First-principles data

DFT (r2SCAN) run on CaCu2Zn (P63/mmc) finished: stiffness coefficient c11 = 136 GPa, stiffness coefficient c12 = 66.7 GPa, stiffness coefficient c13 = 21.3 GPa, stiffness coefficient c33 = 77.4 GPa, stiffness coefficient c44 = 15.8 GPa
DFT (r2SCAN) run on tetragonal strontium iridium germanide SrIr4Ge6 (#121) (remark: elastically unstable) finished: stiffness coefficient c11 = 277 GPa, stiffness coefficient c12 = 73.9 GPa, stiffness coefficient c13 = 96.1 GPa, stiffness coefficient c33 = 310 GPa, stiffness coefficient c44 = 90.5 GPa, stiffness coefficient c66 = -2.1 GPa
r²SCAN+rVV10 run on monoclinic yttrium aluminum telluride YAlTe2 (#6) finished: stiffness coefficient c44 = 40.6 GPa, stiffness coefficient c55 = 42.3 GPa, stiffness coefficient c66 = 60.3 GPa, stiffness coefficient c15 = -4.0 GPa, stiffness coefficient c25 = -1.3 GPa, stiffness coefficient c35 = -3.9 GPa
DFT (r2SCAN) run on monoclinic S3 Se1 Si2 Y6 (#12) finished: stiffness coefficient c46 = -10.0 GPa
DFT (r2SCAN) run on monoclinic Ba2MgIn2 intermetallic (#12) finished: stiffness coefficient c46 = -1.4 GPa
DFT (r2SCAN) run on tetragonal As2 Hf1 Si2 Ta1 (#99) finished: stiffness coefficient c11 = 270 GPa, stiffness coefficient c12 = 89.3 GPa, stiffness coefficient c13 = 79.6 GPa, stiffness coefficient c33 = 313 GPa, stiffness coefficient c44 = 77.2 GPa, stiffness coefficient c66 = 144 GPa
DFT (r2SCAN) run on Ag4Al7 (C2/m) finished: stiffness coefficient c11 = 159 GPa, stiffness coefficient c12 = 65.7 GPa, stiffness coefficient c13 = 79.1 GPa, stiffness coefficient c22 = 155 GPa, stiffness coefficient c23 = 72.8 GPa, stiffness coefficient c33 = 151 GPa
r²SCAN+rVV10 run on C14H16N6NiO4S2 (P-1) finished: stiffness coefficient c44 = 9.8 GPa, stiffness coefficient c55 = 8.7 GPa, stiffness coefficient c66 = 9.3 GPa, stiffness coefficient c14 = -1.7 GPa, stiffness coefficient c15 = 0.8 GPa, stiffness coefficient c16 = 5.2 GPa
DFT (r2SCAN) run on monoclinic Sc8CoAg2 intermetallic (#12) finished: stiffness coefficient c44 = 42.1 GPa, stiffness coefficient c55 = 21.5 GPa, stiffness coefficient c66 = 42.1 GPa, stiffness coefficient c15 = -3.1 GPa, stiffness coefficient c25 = 3.2 GPa, stiffness coefficient c35 = 0.6 GPa
DFT (r2SCAN) run on tetragonal ZrNiIrGa intermetallic (#119) finished: stiffness coefficient c11 = 202 GPa, stiffness coefficient c12 = 188 GPa, stiffness coefficient c13 = 174 GPa, stiffness coefficient c33 = 259 GPa, stiffness coefficient c44 = 73.1 GPa, stiffness coefficient c66 = 118 GPa
DFT (r2SCAN) run on orthorhombic magnesium molybdenum nitride Mg3MoN4 (#31) finished: stiffness coefficient c11 = 224 GPa, stiffness coefficient c12 = 102 GPa, stiffness coefficient c13 = 92.4 GPa, stiffness coefficient c22 = 222 GPa, stiffness coefficient c23 = 91.8 GPa, stiffness coefficient c33 = 157 GPa
DFT (r2SCAN) run on rhombohedral La3Co7Zn2 intermetallic (#166) finished: stiffness coefficient c11 = 155 GPa, stiffness coefficient c12 = 89.4 GPa, stiffness coefficient c13 = 44.2 GPa, stiffness coefficient c33 = 151 GPa, stiffness coefficient c44 = 9.7 GPa, stiffness coefficient c14 = -2.4 GPa
DFT (r2SCAN) run on tetragonal V5Mo4Ru intermetallic (#123) finished: stiffness coefficient c11 = 430 GPa, stiffness coefficient c12 = 156 GPa, stiffness coefficient c13 = 154 GPa, stiffness coefficient c33 = 422 GPa, stiffness coefficient c44 = 51.3 GPa, stiffness coefficient c66 = 66.2 GPa
DFT (r2SCAN) run on monoclinic Ga1 Li1 O6 Si2 (#15) finished: stiffness coefficient c11 = 197 GPa, stiffness coefficient c12 = 86.1 GPa, stiffness coefficient c13 = 84.0 GPa, stiffness coefficient c22 = 181 GPa, stiffness coefficient c23 = 96.1 GPa, stiffness coefficient c33 = 300 GPa
r²SCAN+rVV10 run on orthorhombic CHKN2 (#19) finished: stiffness coefficient c11 = 44.7 GPa, stiffness coefficient c12 = 20.7 GPa, stiffness coefficient c13 = 22.5 GPa, stiffness coefficient c22 = 43.6 GPa, stiffness coefficient c23 = 18.3 GPa, stiffness coefficient c33 = 42.3 GPa
DFT (r2SCAN) run on Ga (Cmcm) finished: stiffness coefficient c44 = 32.6 GPa, stiffness coefficient c55 = 4.8 GPa, stiffness coefficient c66 = 42.0 GPa